Calculations on MnF3 (manganese(III) fluoride) (No. 221) with DFT (LDA) yield a magnetic moment of 1.00 μ_B/atom.

Calculations on ordered AlTe0.5Se0.25S0.25 (No. 160) with r²SCAN+rVV10 yield a volume per atom of 27.1 A^3/atom.

Calculations on Zr2Cu3In2 (No. 166) with SevenNet-l3i5 (machine-learned potential) yield an E_form of -0.08 eV per atom.

With DFT-PBEsol, we obtain for Ti2In (No. 63) an E_form of -0.18 eV per atom.